Simulation summary

| compound | symmetry | system | functional | result |
|---|---|---|---|---|
| lanthanum palladium gallium oxide La2Pd5GaO2 | I4/mmm | - | DFT (r2SCAN) | mass density 8.49 g/cm^3; energy relative to competing phases 128 meV atom⁻¹; E_coh 5.21 eV atom⁻¹; D(E_F) 0.64 per eV per atom |
| Nb2CuZn3Ga2 intermetallic | Fmmm | spin-orbit: if heavy | DFT (r2SCAN) | 300 K resistivity of 8-nm-wide square nanowires from r2SCAN, corrected for spin-orbit interaction where applicable 26.9 uOhm cm |
| scandium copper nitride Sc2CuN | P4/nmm | - | DFT (PBEsol) | resistivity ρ at 300 K 20.4 uOhm cm |
| PdSe2 (palladium diselenide) | Pnnm | (010) slab | DFT (r2SCAN) | surface energy σ 0.09 J/m² |
| cinnabar mercury(II) telluride | P3121 | temperature: 300 | Boltzmann equation in r2SCAN+rVV10 | mean relative spectral width of the phonon modes at 300 K from Boltzmann transport theory at the r²SCAN level 9.15 % |
| Ba2Mn3GaGeAs3 | P1 | double counting: fixed, bands: r2scan, kelvin: 600 | r2SCAN+DMFT at 600 K with a fixed double counting | relative resistivity variation (assumed scattering rate 1/τ → 0.1/τ) 7 %; thermoelectric power factor S²σ of the paramagnetic phase at 600 K from DMFT 0.1 μW/(cm K²); κ_e(600 K) from paramagnetic DMFT 1.9 W/(m·K) |
| barium strontium oxide Ba4SrO4 | I4mm | - | DFT (r2SCAN) | mass density 5.55 g/cm^3; energy relative to competing phases 99 meV atom⁻¹; E_coh 4.78 eV atom⁻¹; D(E_F) 0.30 per eV per atom |
| Al2 As4 Be1 Si1 | I-4 | temperature: 300 | DFT (r2SCAN) | largest principal value of the r2SCAN BTE lattice thermal conductivity tensor at 300 K 89.36 W/(m·K); average LTC at 300 K excluding isotope scattering, from r2SCAN Boltzmann transport calculations 85.00 W/(m·K); proportion of heat-carrying phonon scattering due to four-phonon interactions in an r2SCAN BTE calculation at 300 K 10.8 %; phonon mean free path at 50% cumulative lattice thermal conductivity at 300 K (BTE, r2SCAN) 570.7 nm; lattice contribution to the thermal conductivity along a at 300 K (Boltzmann transport, r2SCAN functional) 89.36 W/(m·K); lattice thermal conductivity along the b axis at 300 K (BTE, r2SCAN) 89.36 W/(m·K) |
| cesium sodium gallium antimonide CsNaGa2Sb8 | Pmn21 | - | r2SCAN+rVV10 | mean atomic volume 33.0 Å³ per atom |
| K1 O6 Sb2 Ta1 (100) | Pmm2 | - | DFT (r2SCAN) | surface energy σ 0.59 J/m² |
| As1 Ga2 Li1 Te2 | Cmc21 | bands: hse06, direction: fastest, kelvin: 300, field: 100, length: 50 | ensemble Monte Carlo (on r2SCAN's valleys corrected by HSE06) | maximum electron drift velocity 1.44 10⁷ cm/s; field required for 90% of maximum electron velocity 11 kV/cm; field E_p at the maximum of the electron velocity-field characteristic 14 kV/cm; electron velocity roll-off from the peak field E_p to 2E_p 39 %; v_drift (electrons, F = 100 kV/cm) 0.39 10⁷ cm/s; average energy per electron in an electric field of 100 kV/cm 0.423 eV |
| CuGe2SbTe4 | R3m | - | DFT (r2SCAN) | mass density 6.32 g/cm^3; energy relative to competing phases 92 meV atom⁻¹; E_coh 2.93 eV atom⁻¹ |
| TaP | P-6m2 | - | DFT (r2SCAN) | net magnetic moment μ 0.00 Bohr magnetons per atom |
| Ba4Al4Ge3Si | Pmm2 | - | r2SCAN+rVV10 | mass density 4.53 g/cm^3; energy relative to competing phases 96 meV atom⁻¹; E_coh 3.88 eV atom⁻¹; D(E_F) 0.53 per eV per atom |
| ZrSe2 (zirconium(IV) selenide) | Fd-3m | - | r2SCAN+rVV10 | net magnetic moment μ 0.00 Bohr magnetons per atom |
| sodium indium antimonide NaInSb4 | C2/c | - | r2SCAN+rVV10 | net magnetic moment μ 0.00 Bohr magnetons per atom |